Calculated properties

Task: estimate the r2SCAN+rVV10 result for monoclinic (P21/c) Hf0.5Zr0.5O2 where Nb occupies 6.25% of the cation sites and N occupies 3.12% of the anion sites (stress-free, one quasi-random Hf15Zr15Nb2O62N2 cell).
Answer: mean q_B(Nb) 2.78 e, mean q_B(Hf) 2.72 e, mean q_B(Zr) 2.68 e, mean q_B(O) -1.34 e and mean q_B(N) -1.61 e

Q: What does r2SCAN meta-GGA give for N3Nb4 in No. 139?
A: The average Bader atomic charge, Nb is 1.36 e and the average Bader atomic charge, N is -1.82 e.

Task: estimate the r2SCAN+rVV10 result for co-substituted orthorhombic HfO2 (space group Pbcn, No. 60) with 12.5% Nb occupancy of the cation sites and 6.25% N occupancy of the anion sites (stress-free, one quasi-random Hf28Nb4O60N4 cell).
Answer: mean q_B(Nb) 2.74 e, mean q_B(Hf) 2.73 e, mean q_B(O) -1.36 e and mean q_B(N) -1.53 e

Q: What does r2SCAN+rVV10 give for monoclinic (P21/c) ZrO2 where Nb occupies 3.12% of the cation sites and N occupies 1.56% of the anion sites (stress-free, one quasi-random Zr31NbO63N cell)?
A: The mean q_B(Nb) is 2.77 e, the mean q_B(Zr) is 2.68 e, the mean q_B(O) is -1.34 e and the mean q_B(N) is -1.59 e.